Within transition-state theory on rev-vdW-DF2//r2SCAN+rVV10, the reaction O-H* + MoO2Cl2 → O-MoO2Cl* + HCl at a full inhibitor layer of bis(dimethylamino)dimethylsilane (bound by SiMe2(NMe2)2 + 2 H* → SiC4H13N* + C2H7N; 2.0 per nm²), less one molecule per cell, on a-WO3 surface (4.1 OH nm⁻²) representing the native oxide of tungsten (1.46 nm² supercell, gas pressure 10 Pa) (remark: not checked against measurements; from a constrained structure, not a true saddle; one patch of a glass that a learned potential made; with estimated vibrations) is found to have a log10(net TOF / s⁻¹) at 250 °C, without competing reactions of 4.2, a log10(net TOF / s⁻¹) at 400 °C, without competing reactions of 3.9 and a log10(net TOF / s⁻¹) at 550 °C, without competing reactions of 3.3.
Within HSE06, a pair made of the oxygen self-interstitial and magnesium replacing zinc (O_i–Mg_Zn) in ZnGaInO4 (P2/m) (ordered cation sublattice, most stable configuration taken separately for each charge state) (remark: the pair may not be bound; the supercell may bias an open shell's anisotropy; not checked against measurements) is found to have a CTL (+1/0) referenced to the valence band edge, cell volume changed hydrostatically by -1.5% of 0.818 eV, a CTL (+1/0) referenced to the valence band edge, cell volume changed hydrostatically by +1.5% of 0.908 eV, a defect level E(+1/0) − Ev, (001) biaxial strain of -2% of 1.119 eV, a defect level E(+1/0) − Ev, (001) biaxial strain of +2% of 0.634 eV, an ε(+1/0) − E_VBM under [100] uniaxial stress at -1% strain of 0.902 eV and an ε(+1/0) − E_VBM under [100] uniaxial stress at +1% strain of 0.823 eV.
Within r²SCAN, Zn substituting for Ru at the (10-11) coherent twin boundary in Ru (P6_3/mmc) (remark: not checked against measurements) is found to have a segregation energy at the smaller site in the fault plane (negative = bound) of -0.398 eV.
Within CCSD(T)//ωB97X-D3(BJ), the gas-phase dissociative electron attachment e⁻ + Te(NH2)(NEtMe) → Te(NH2) + NEtMe⁻ (remark: not checked against measurements) is found to have a thermochemical threshold Eth(0 K) of 1.29 eV.
Within r2SCAN-D4/SMD//B3LYP-D4, the reaction Si(OH)3-OSiH3 + CH3COOH (aq, Si-O cleavage, SiO2 cluster model) (associative attack at 1 molar etchant, with 3 more water molecules included explicitly) (remark: this method missed its lab check; the change with temperature is unreliable) is found to have a log10 of the Eyring rate constant per bond (s⁻¹) at 80 °C and 1 M etchant of 0.6.
Within B2GP-PLYP-D3(BJ)//ωB97X-D3(BJ), the unimolecular gas-phase decomposition of W(C6H6)(CO)3 to W(C6H6)(CO)2 + CO (remark: not checked against measurements) is found to have a bond dissociation energy at 0 K of 2.72 eV.
The initial uptake of tricarbonyl(trimethylenemethane)ruthenium after the inhibitor (dimethylamino)trimethylsilane (100 Pa; a full layer wherever it stays) on bare Pt(111) versus amorphous SiO2 with 4.1 OH per nm² (precursor at 10 Pa) was studied in transition-state theory on rev-vdW-DF2//r2SCAN+rVV10 (no better than guessing on published processes) (remark: this method missed its lab check on sticking probabilities; first steps on ideal surfaces, not a film's selectivity; one patch of a glass that a learned potential made; the limits are for a further step that takes 1 s or no time; the reference surface relaxed to a lower form; the slab has a lower form; this approach missed its lab check on selectivity; uptake on Pt(111) is rough; uptake on SiO2 is rough), where its lower limit of log_10[R_uptake(Pt(111))/R_uptake(SiO2)] at 150 °C equals 22.0, its lower limit of log_10[R_uptake(Pt(111))/R_uptake(SiO2)] at 250 °C equals 17.8, its upper estimate of log10 of the uptake rate on Pt(111) relative to SiO2 at 150 °C equals 27.2 and its upper estimate of log10 of the uptake rate on Pt(111) relative to SiO2 at 250 °C equals 23.3.
the third transition state in the aqueous cleavage of the Si-Si bond of Si(SiH3)2(OH)-SiH3 (a cluster model of silicon) by F⁻ (no further explicit waters, etchant at 1 mol/L, associative path; at this point: H transfer) was studied in ωB97M-V/SMD//B3LYP-D4, where its IAO partial charge of the central Si equals 1.11 e and its leaving Si atom charge (IAO) equals -0.05 e.
the gas-phase reaction Zr(NMe2)4 + H2S → Zr(NMe2)3(SH) + HNMe2 was studied in ωB97M(2)//PBE0-D3(BJ) (remark: not checked against measurements), where its reaction enthalpy ΔHr at T = 298 K equals -47.5 kJ mol⁻¹.
Within r2SCAN+rVV10//rev-vdW-DF2, SiHN(CH3)2* → SiN(CH3)2* + H* on W(110) (remark: the same calculation in rev-vdW-DF2 missed its lab check; the top lies below the separated reactants or products) is found to have a forward activation barrier from the adsorbed reactant of -0.02 eV.
Within r2SCAN+rVV10, the reaction N-SiH2I* + H → N-SiH2* + HI (ligand's removal by a hydrogen atom; following N-H* + SiH2I2 → N-SiH2I* + HI; the grafted Si is bonded to one NH of the surface) on β-Si3N4(0001) (NH2: 6.0/nm², NH: 6.0/nm²) (1.50 nm² supercell) (remark: the saddle may be that of another motion; charges from the smooth valence density) is found to have a transition-state Bader charge of the reacting silicon atom of 2.04 e, a transition-state Bader charge of the reacting iodine atom of 0.04 e and a transition-state Bader charge of the reacting hydrogen atom of -0.07 e.
SiClCH2CHCH2(a) → CH2CHCH2(a) + SiCl(a), NiSi(111), Ni/Si termination was studied in harmonic transition-state theory on rev-vdW-DF2 (remark: this method missed its lab check on barriers; the surface itself rearranges), where its 200 °C forward rate constant, log10(k/s⁻¹) equals 3.5, its 300 °C forward rate constant, log10(k/s⁻¹) equals 5.4 and its 400 °C forward rate constant, log10(k/s⁻¹) equals 6.7.
WCp2H2 adsorbed on bare Cu(111) (non-dissociative adsorption, θ = 1.14 nm⁻²) was studied in r2SCAN+rVV10, where its net QTAIM charge of the adsorbate equals 0.09 e and its adsorbate-induced work-function shift, Δφ equals -2.20 eV.
Within r²SCAN, TlBi2 (P6/mmm) (r2SCAN structure) (remark: without dispersion, so weakly bound layers or chains may lie too far apart; the lattice has imaginary phonons at 295 K in one or more functionals) is found to have a (ρ₀λ)_a, constant mean free path of 11.9 ×10⁻¹⁶ Ω m², a ρ₀λ product along c (constant mean free path approximation) of 8.53 ×10⁻¹⁶ Ω m² and a constant-mean-free-path ρλ (harmonic mean over the three principal axes) of 10.5 ×10⁻¹⁶ Ω m².
Within RPBE at r2SCAN's lattice, a pair made of fluorine replacing oxygen and boron replacing silicon (F_O–B_Si) in quartz (SiO2) (P3_221) (charge 0, C1 symmetry, local vibrational mode: the 2nd highest of 5) (remark: its lab check passed, but had no case like this) is found to have a harmonic vibrational frequency of 1295 1/cm.
Within LAK on r2SCAN geometries, a Ga atom (bonded to 4 O and 1 H; to 6 O without the defect; 1.74 Å from the defect) at an O vacancy holding one H (charge -1; as H on metal; the missing O was bonded to 2 In, 1 Ga and 1 Zn; nearest metals Zn at 1.8 Å, In at 1.8 Å, Zn at 2.5 Å, In at 2.7 Å and In at 3.5 Å) in amorphous In-Ga-Zn oxide (In:Ga:Zn = 4:1:1) (remark: such values missed their lab check; a learned potential made the glass; it may ionize in a larger cell; metals trap two of the electrons, and in HSE06 such forms are almost never as stable as charge +1) is found to have a ⁷¹Ga NMR quadrupolar coupling parameter C_Q of -18.2 MHz.